Simulation summary

B$_{2}$PN (P$\bar{4}$m2)
functional: GFN1-xTB (tight binding)
remark: without LO-TO splitting
highest zone-center phonon frequency: 909 cm-1

V$_{2}$HfBaO$_{8}$ (P$\bar{3}$m1), under biaxial strain of +2% in the (10$\bar{1}$0) plane
functional: BEEF-vdW
energy relative to the unstrained cell: 3.376 meV/atom
mean in-plane stress, positive in tension: 1.670 GPa